DFT results

When Ta3Ga2 (P4/mbm, No. 127) ((110) biaxial strain, ε = +1%) is calculated with DFT (PBE), the DOS near EF (about ±0.2 eV) is 0.339 states/eV per atom, the E(ε) − E(0) is 3.313 meV atom⁻¹ and the average of the two in-plane principal stresses (tension taken as positive) is 3.217 GPa.

We ran vdW-DF-cx on 2H-MoTe2 (P63/mmc, No. 194) (under uniaxial strain of -2% in the [11-20] direction) and found that its E(ε) − E(0) is 4.149 meV atom⁻¹ and its uniaxial tensile stress (negative in compression) is -2.671 GPa.

When L12 Pt3Ga (Pm-3m, No. 221) (under uniaxial strain of +1.5% in the [111] direction, other dimensions fixed) is calculated with DFT (PBEsol), the average nearest-neighbor distance ⟨dNN⟩ is 2.750 Å, the min. Ga–1NN distance is 2.750 Å and the d_max from Ga to its first coordination shell is 2.778 Å.

We ran RPBE on Sr2ZrSnO6 (I4/m, No. 87) and found that its theoretical energy band gap is 3.75 eV.

When TaRuRhCo (Pmmm, No. 47) is calculated with PET-OMat-S (machine-learned potential), the lowest optical phonon frequency at Γ (imaginary shown as negative) is 127.9 cm-1.

We ran DFT (PBE) on SnC2O6 (C222) and found that its CBM effective mass is 0.70 mₑ.

We ran DFT (PBEsol) on Hf2ZrMoN4 (P3m1, No. 156) and found that its atomic volume is 11.4 Å3/atom.

We ran DFT (PBEsol) on a sheet of MoO3 (+0.75% biaxial strain in its plane) and found that its electron affinity (EA) is 6.74 eV.

When Li2SiO3 (Cmc21, No. 36) (biaxially strained by -2.4% in the (100) plane, cell otherwise fixed) is calculated with DFT (LDA), the lowest optical phonon frequency at Γ (imaginary shown as negative) is 214.7 cm-1, the one-third of the trace of the high-frequency dielectric tensor is 2.775 and the static refractive index n(0) averaged over directions is 1.666. When unstrained Li2SiO3 (Cmc21) is measured, the refractive index is 1.584 (at 589 nm, least principal value).

We ran mBJ on ordered Al0.75In0.25N (Cm, No. 8) (under uniaxial strain of -0.75% in the [010] direction) (remark: doubtful) and found that its directionally averaged hole effective mass (harmonic mean) is 1.234 mₑ.

We ran DFT (PBEsol) on Pb4ZnS4Se (Cm, No. 8) and found that its average distance from the Zn site to its 6 nearest neighbors is 2.872 Å.

We ran DFT (LDA) on InGa2AlAs4 (Pm, No. 6) and found that its CBM effective mass is 0.02 mₑ.